Compound; Symmetry; Method; Result
In2ZnZrN4; Pm; DFT (PBEsol); cell volume per atom 14.5 Å^3/atom
ZnRhPt2; Pmm2; SevenNet-0 (machine-learned potential); "polycrystalline shear modulus in the Voigt-Reuss-Hill approximation 42.63 GPa; polycrystalline Young's modulus (Hill) 119.3 GPa; ν_VRH 0.399; polycrystalline longitudinal sound velocity 4.038 km/s; polycrystalline transverse sound velocity 1.656 km/s; θ_D from elastic constants 226.7 K"